Formula	Space group	System	Theory	Surface energy γ [J m-2]
RaSeS	P4/mmm	(111) surface	r²SCAN+rVV10	0.39